Relaxed structures from a DFT study of the step O-H* + O-HfCl3* → (O)2HfCl2* + HCl (earlier: HfCl4 binds at O-H and loses Cl as HCl) on Si(100)-(2×1), with one OH and one H on each dimer, and every OH on the same side of the row

They can include metastable forms, forms that only their symmetry keeps from distorting, and reference structures, such as a clean host or a free molecule. Many lattices were held, and may come from another functional. Learned potentials proposed many of the starting structures, and made any amorphous part.

A slab (3 Cl, 23 H, 1 Hf, 4 O and 56 Si atoms), relaxed in r2SCAN+rVV10 with the first 32 atoms held:
87
Lattice="10.8715 0 0 0 10.8715 0 0 0 24" pbc="T T F"
H 0.806 0.806 4.755
H 6.239 0.804 4.75
H 1.912 1.912 4.755
H 7.35 1.914 4.75
H 3.524 3.524 4.755
H 8.957 3.522 4.75
H 4.63 4.63 4.755
H 10.068 4.632 4.75
H 0.804 6.239 4.75
H 6.242 6.242 4.755
H 7.348 7.348 4.755
H 1.914 7.35 4.75
H 3.522 8.957 4.75
H 8.959 8.959 4.755
H 4.632 10.068 4.75
H 10.066 10.066 4.755
Si 0 0 5.678
Si 5.436 0 5.678
Si 2.718 2.718 5.678
Si 8.154 2.718 5.678
Si 0 5.436 5.678
Si 5.436 5.436 5.678
Si 2.718 8.154 5.678
Si 8.154 8.154 5.678
Si 4.077 1.359 7.037
Si 9.513 1.359 7.037
Si 1.359 4.077 7.037
Si 6.795 4.077 7.037
Si 4.077 6.795 7.037
Si 9.513 6.795 7.037
Si 1.359 9.513 7.037
Si 6.795 9.513 7.037
Si 8.132 0.023 8.394
Si 5.471 2.696 8.386
Si 10.846 2.741 8.392
Si 8.164 5.414 8.395
Si 2.695 5.461 8.389
Si 0.02 8.145 8.393
Si 5.412 8.175 8.394
Si 2.738 10.839 8.39
Si 4.097 4.085 9.649
Si 1.347 1.342 9.658
Si 6.782 6.793 9.682
Si 9.513 9.524 9.682
Si 6.803 1.362 9.831
Si 9.5 4.073 9.825
Si 1.361 6.807 9.819
Si 4.075 9.505 9.833
Si 2.768 2.676 10.918
Si 10.86 0.017 11.021
Si 5.421 5.436 11.016
Si 8.171 8.134 10.984
Si 8.154 2.718 11.247
Si 10.863 5.447 11.192
Si 2.715 8.149 11.243
Si 5.447 10.864 11.216
Si 1.452 3.978 12.319
Si 6.871 9.423 12.446
Si 9.574 1.306 12.543
Si 4.019 1.417 12.46
Si 6.719 4.152 12.486
Si 4.127 6.72 12.533
Si 9.45 6.855 12.487
Si 1.285 9.587 12.48
Si 0.571 2.264 13.646
Si 3.177 4.85 13.643
Si 2.226 0.504 13.678
Si 4.938 3.197 13.696
Si 7.653 5.938 13.705
Si 5.943 7.661 13.719
Si 10.371 8.657 13.694
Si 8.63 10.341 13.711
H 2.588 0.164 15.085
H 5.301 2.831 15.092
O 0.391 2.93 15.148
H 8.028 5.563 15.1
H 10.741 8.295 15.094
O 2.492 5.09 15.203
O 5.452 8.109 15.236
O 8.02 10.627 15.233
H 2.473 5.999 15.534
H 6.014 8.74 15.7
H 8.586 0.187 15.88
Hf 1.111 3.828 16.687
Cl 0.501 6.08 17.137
Cl 3.144 2.872 17.323
Cl 10.584 2.849 18.28

A slab (3 Cl, 23 H, 1 Hf, 4 O and 56 Si atoms), relaxed in rev-vdW-DF2 with the first 32 atoms held:
87
Lattice="10.8715 0 0 0 10.8715 0 0 0 24" pbc="T T F"
H 0.806 0.806 4.755
H 6.239 0.804 4.75
H 1.912 1.912 4.755
H 7.35 1.914 4.75
H 3.524 3.524 4.755
H 8.957 3.522 4.75
H 4.63 4.63 4.755
H 10.068 4.632 4.75
H 0.804 6.239 4.75
H 6.242 6.242 4.755
H 7.348 7.348 4.755
H 1.914 7.35 4.75
H 3.522 8.957 4.75
H 8.959 8.959 4.755
H 4.632 10.068 4.75
H 10.066 10.066 4.755
Si 0 0 5.678
Si 5.436 0 5.678
Si 2.718 2.718 5.678
Si 8.154 2.718 5.678
Si 0 5.436 5.678
Si 5.436 5.436 5.678
Si 2.718 8.154 5.678
Si 8.154 8.154 5.678
Si 4.077 1.359 7.037
Si 9.513 1.359 7.037
Si 1.359 4.077 7.037
Si 6.795 4.077 7.037
Si 4.077 6.795 7.037
Si 9.513 6.795 7.037
Si 1.359 9.513 7.037
Si 6.795 9.513 7.037
Si 8.133 0.023 8.406
Si 5.471 2.696 8.397
Si 10.847 2.741 8.403
Si 8.164 5.414 8.406
Si 2.696 5.46 8.401
Si 0.02 8.145 8.405
Si 5.413 8.175 8.406
Si 2.737 10.839 8.402
Si 1.347 1.342 9.681
Si 4.098 4.086 9.672
Si 6.784 6.794 9.705
Si 9.514 9.524 9.706
Si 9.5 4.073 9.844
Si 1.361 6.807 9.838
Si 6.803 1.362 9.85
Si 4.076 9.506 9.852
Si 2.772 2.672 10.952
Si 5.423 5.436 11.049
Si 8.176 8.13 11.019
Si 10.861 0.017 11.055
Si 10.864 5.447 11.22
Si 5.448 10.863 11.243
Si 8.155 2.718 11.274
Si 2.715 8.149 11.268
Si 1.452 3.979 12.359
Si 4.024 1.412 12.504
Si 6.724 4.151 12.528
Si 9.455 6.851 12.533
Si 6.87 9.423 12.484
Si 1.288 9.584 12.52
Si 9.569 1.309 12.584
Si 4.126 6.725 12.571
Si 2.232 0.498 13.734
Si 0.569 2.262 13.693
Si 3.18 4.853 13.688
Si 10.377 8.654 13.75
Si 4.945 3.193 13.75
Si 7.658 5.934 13.763
Si 5.941 7.664 13.768
Si 8.628 10.342 13.76
H 2.599 0.149 15.151
H 5.313 2.823 15.158
O 0.378 2.939 15.206
H 8.04 5.55 15.167
H 10.755 8.287 15.159
O 2.489 5.105 15.264
O 5.427 8.126 15.292
O 7.99 10.631 15.29
H 2.471 6.026 15.594
H 5.997 8.762 15.762
H 8.556 0.199 15.949
Hf 1.094 3.842 16.754
Cl 0.483 6.108 17.188
Cl 3.134 2.88 17.396
Cl 10.555 2.866 18.35

A slab (3 Cl, 23 H, 1 Hf, 4 O and 56 Si atoms), relaxed in PBEsol with the first 32 atoms held:
87
Lattice="10.8715 0 0 0 10.8715 0 0 0 24" pbc="T T F"
H 0.806 0.806 4.755
H 6.239 0.804 4.75
H 1.912 1.912 4.755
H 7.35 1.914 4.75
H 3.524 3.524 4.755
H 8.957 3.522 4.75
H 4.63 4.63 4.755
H 10.068 4.632 4.75
H 0.804 6.239 4.75
H 6.242 6.242 4.755
H 7.348 7.348 4.755
H 1.914 7.35 4.75
H 3.522 8.957 4.75
H 8.959 8.959 4.755
H 4.632 10.068 4.75
H 10.066 10.066 4.755
Si 0 0 5.678
Si 5.436 0 5.678
Si 2.718 2.718 5.678
Si 8.154 2.718 5.678
Si 0 5.436 5.678
Si 5.436 5.436 5.678
Si 2.718 8.154 5.678
Si 8.154 8.154 5.678
Si 4.077 1.359 7.037
Si 9.513 1.359 7.037
Si 1.359 4.077 7.037
Si 6.795 4.077 7.037
Si 4.077 6.795 7.037
Si 9.513 6.795 7.037
Si 1.359 9.513 7.037
Si 6.795 9.513 7.037
Si 8.132 0.025 8.393
Si 5.472 2.696 8.388
Si 10.845 2.741 8.391
Si 8.165 5.411 8.395
Si 2.694 5.462 8.389
Si 0.023 8.144 8.393
Si 5.411 8.176 8.393
Si 2.737 10.838 8.392
Si 1.344 1.342 9.661
Si 4.097 4.089 9.652
Si 6.78 6.79 9.678
Si 9.519 9.53 9.68
Si 6.806 1.365 9.831
Si 9.5 4.07 9.825
Si 1.363 6.806 9.82
Si 4.073 9.503 9.832
Si 2.769 2.673 10.921
Si 10.859 0.019 11.034
Si 5.42 5.439 11.025
Si 8.18 8.128 10.969
Si 10.865 5.444 11.186
Si 2.719 8.143 11.244
Si 5.448 10.863 11.205
Si 8.161 2.712 11.251
Si 1.449 3.978 12.322
Si 6.876 9.419 12.418
Si 4.024 1.41 12.454
Si 6.725 4.149 12.483
Si 4.131 6.726 12.547
Si 9.452 6.851 12.475
Si 1.289 9.579 12.479
Si 9.576 1.307 12.564
Si 3.189 4.841 13.638
Si 2.233 0.497 13.672
Si 0.587 2.256 13.659
Si 4.942 3.192 13.685
Si 7.653 5.941 13.692
Si 5.961 7.671 13.713
Si 10.37 8.65 13.685
Si 8.627 10.323 13.702
H 2.601 0.16 15.092
H 5.287 2.832 15.102
H 8.034 5.571 15.101
H 10.735 8.274 15.098
O 0.435 2.903 15.185
O 2.546 5.048 15.231
O 5.523 8.164 15.241
O 7.979 10.568 15.228
H 2.348 5.964 15.529
H 6.105 8.843 15.632
H 8.552 0.092 15.908
Hf 1.195 3.808 16.703
Cl 0.664 6.093 17.14
Cl 3.191 2.795 17.34
Cl 10.653 2.945 18.339

A slab (2 Cl, 22 H, 1 Hf, 4 O and 56 Si atoms), relaxed in r2SCAN+rVV10 with the first 32 atoms held:
85
Lattice="10.8715 0 0 0 10.8715 0 0 0 23" pbc="T T F"
H 0.806 0.806 4.755
H 6.239 0.804 4.75
H 1.912 1.912 4.755
H 7.35 1.914 4.75
H 3.524 3.524 4.755
H 8.957 3.522 4.75
H 4.63 4.63 4.755
H 10.068 4.632 4.75
H 0.804 6.239 4.75
H 6.242 6.242 4.755
H 7.348 7.348 4.755
H 1.914 7.35 4.75
H 3.522 8.957 4.75
H 8.959 8.959 4.755
H 4.632 10.068 4.75
H 10.066 10.066 4.755
Si 0 0 5.678
Si 5.436 0 5.678
Si 2.718 2.718 5.678
Si 8.154 2.718 5.678
Si 0 5.436 5.678
Si 5.436 5.436 5.678
Si 2.718 8.154 5.678
Si 8.154 8.154 5.678
Si 4.077 1.359 7.037
Si 9.513 1.359 7.037
Si 1.359 4.077 7.037
Si 6.795 4.077 7.037
Si 4.077 6.795 7.037
Si 9.513 6.795 7.037
Si 1.359 9.513 7.037
Si 6.795 9.513 7.037
Si 8.133 0.023 8.394
Si 5.467 2.7 8.389
Si 10.846 2.741 8.391
Si 8.164 5.413 8.394
Si 2.695 5.461 8.391
Si 0.024 8.143 8.394
Si 5.413 8.174 8.394
Si 2.736 10.839 8.39
Si 1.346 1.342 9.658
Si 4.092 4.089 9.659
Si 6.78 6.788 9.68
Si 9.517 9.525 9.68
Si 6.803 1.365 9.83
Si 9.501 4.073 9.823
Si 1.363 6.806 9.824
Si 4.073 9.505 9.83
Si 2.759 2.676 10.926
Si 10.861 0.018 11.024
Si 5.415 5.446 11.026
Si 8.178 8.128 10.972
Si 8.156 2.719 11.246
Si 10.866 5.44 11.193
Si 2.721 8.149 11.247
Si 5.444 10.865 11.208
Si 1.455 3.982 12.338
Si 6.875 9.421 12.42
Si 9.572 1.306 12.549
Si 4.02 1.418 12.458
Si 6.723 4.154 12.484
Si 9.451 6.85 12.482
Si 1.288 9.585 12.481
Si 4.129 6.732 12.553
Si 2.229 0.503 13.68
Si 0.564 2.255 13.667
Si 4.933 3.209 13.681
Si 3.179 4.87 13.672
Si 7.65 5.943 13.7
Si 5.956 7.678 13.717
Si 10.374 8.651 13.689
Si 8.627 10.326 13.694
H 2.595 0.169 15.089
H 5.267 2.838 15.088
H 8.02 5.566 15.095
H 10.736 8.296 15.094
O 0.374 2.877 15.207
O 2.539 5.037 15.205
O 5.542 8.18 15.239
O 7.999 10.585 15.22
H 6.113 8.86 15.616
H 8.587 0.083 15.886
Hf 1.231 4.188 16.327
Cl 10.525 5.751 17.049
Cl 2.307 3.077 18.068

A slab (2 Cl, 22 H, 1 Hf, 4 O and 56 Si atoms), relaxed in rev-vdW-DF2 with the first 32 atoms held:
85
Lattice="10.8715 0 0 0 10.8715 0 0 0 23" pbc="T T F"
H 0.806 0.806 4.755
H 6.239 0.804 4.75
H 1.912 1.912 4.755
H 7.35 1.914 4.75
H 3.524 3.524 4.755
H 8.957 3.522 4.75
H 4.63 4.63 4.755
H 10.068 4.632 4.75
H 0.804 6.239 4.75
H 6.242 6.242 4.755
H 7.348 7.348 4.755
H 1.914 7.35 4.75
H 3.522 8.957 4.75
H 8.959 8.959 4.755
H 4.632 10.068 4.75
H 10.066 10.066 4.755
Si 0 0 5.678
Si 5.436 0 5.678
Si 2.718 2.718 5.678
Si 8.154 2.718 5.678
Si 0 5.436 5.678
Si 5.436 5.436 5.678
Si 2.718 8.154 5.678
Si 8.154 8.154 5.678
Si 4.077 1.359 7.037
Si 9.513 1.359 7.037
Si 1.359 4.077 7.037
Si 6.795 4.077 7.037
Si 4.077 6.795 7.037
Si 9.513 6.795 7.037
Si 1.359 9.513 7.037
Si 6.795 9.513 7.037
Si 8.133 0.023 8.405
Si 5.467 2.701 8.4
Si 10.846 2.741 8.402
Si 8.164 5.413 8.405
Si 2.695 5.461 8.402
Si 0.024 8.143 8.405
Si 5.413 8.174 8.405
Si 2.736 10.839 8.4
Si 1.346 1.342 9.68
Si 4.093 4.089 9.682
Si 6.781 6.788 9.702
Si 9.518 9.525 9.701
Si 6.803 1.366 9.847
Si 9.502 4.073 9.842
Si 1.363 6.806 9.843
Si 4.073 9.505 9.848
Si 2.763 2.671 10.958
Si 8.182 8.124 11.003
Si 10.861 0.018 11.057
Si 5.415 5.446 11.059
Si 10.868 5.439 11.221
Si 5.445 10.865 11.232
Si 8.156 2.72 11.272
Si 2.72 8.149 11.272
Si 1.456 3.981 12.377
Si 4.025 1.413 12.501
Si 6.727 4.153 12.524
Si 9.455 6.846 12.524
Si 6.874 9.421 12.454
Si 1.29 9.582 12.52
Si 9.567 1.309 12.587
Si 4.126 6.737 12.592
Si 2.234 0.496 13.733
Si 0.563 2.253 13.711
Si 4.941 3.204 13.734
Si 3.181 4.871 13.717
Si 10.378 8.647 13.743
Si 8.624 10.328 13.74
Si 7.653 5.94 13.754
Si 5.954 7.683 13.764
H 2.605 0.155 15.152
H 5.283 2.827 15.151
H 8.029 5.554 15.158
H 10.749 8.286 15.156
O 0.359 2.884 15.264
O 2.531 5.048 15.262
O 5.522 8.199 15.295
O 7.968 10.592 15.274
H 6.104 8.884 15.676
H 8.551 0.109 15.948
Hf 1.22 4.198 16.392
Cl 10.509 5.77 17.113
Cl 2.307 3.075 18.131

A slab (2 Cl, 22 H, 1 Hf, 4 O and 56 Si atoms), relaxed in PBEsol with the first 32 atoms held:
85
Lattice="10.8715 0 0 0 10.8715 0 0 0 23" pbc="T T F"
H 0.806 0.806 4.755
H 6.239 0.804 4.75
H 1.912 1.912 4.755
H 7.35 1.914 4.75
H 3.524 3.524 4.755
H 8.957 3.522 4.75
H 4.63 4.63 4.755
H 10.068 4.632 4.75
H 0.804 6.239 4.75
H 6.242 6.242 4.755
H 7.348 7.348 4.755
H 1.914 7.35 4.75
H 3.522 8.957 4.75
H 8.959 8.959 4.755
H 4.632 10.068 4.75
H 10.066 10.066 4.755
Si 0 0 5.678
Si 5.436 0 5.678
Si 2.718 2.718 5.678
Si 8.154 2.718 5.678
Si 0 5.436 5.678
Si 5.436 5.436 5.678
Si 2.718 8.154 5.678
Si 8.154 8.154 5.678
Si 4.077 1.359 7.037
Si 9.513 1.359 7.037
Si 1.359 4.077 7.037
Si 6.795 4.077 7.037
Si 4.077 6.795 7.037
Si 9.513 6.795 7.037
Si 1.359 9.513 7.037
Si 6.795 9.513 7.037
Si 8.131 0.026 8.392
Si 5.467 2.702 8.39
Si 10.845 2.742 8.39
Si 8.165 5.41 8.393
Si 2.695 5.462 8.391
Si 0.027 8.142 8.393
Si 5.41 8.176 8.392
Si 2.735 10.839 8.39
Si 1.342 1.342 9.661
Si 4.094 4.094 9.663
Si 6.776 6.784 9.675
Si 9.522 9.529 9.673
Si 6.805 1.368 9.827
Si 9.501 4.07 9.823
Si 1.367 6.806 9.824
Si 4.07 9.503 9.828
Si 2.762 2.673 10.927
Si 10.858 0.017 11.033
Si 5.415 5.45 11.037
Si 8.187 8.12 10.953
Si 8.161 2.715 11.247
Si 10.869 5.439 11.188
Si 2.727 8.143 11.249
Si 5.444 10.867 11.195
Si 1.454 3.982 12.339
Si 6.877 9.415 12.385
Si 4.025 1.413 12.454
Si 6.731 4.152 12.482
Si 9.453 6.848 12.468
Si 1.291 9.578 12.477
Si 9.569 1.304 12.562
Si 4.133 6.736 12.57
Si 2.231 0.499 13.67
Si 0.574 2.248 13.667
Si 4.938 3.207 13.671
Si 3.185 4.861 13.673
Si 7.653 5.946 13.689
Si 5.976 7.689 13.711
Si 10.371 8.647 13.677
Si 8.62 10.307 13.679
H 2.598 0.165 15.092
H 5.27 2.835 15.092
H 8.041 5.579 15.096
H 10.722 8.278 15.095
O 0.393 2.857 15.225
O 2.557 5.019 15.222
O 5.629 8.243 15.242
O 7.946 10.519 15.208
H 6.231 8.956 15.535
H 8.534 10.842 15.911
Hf 1.255 4.163 16.346
Cl 10.556 5.715 17.084
Cl 2.318 3.074 18.102
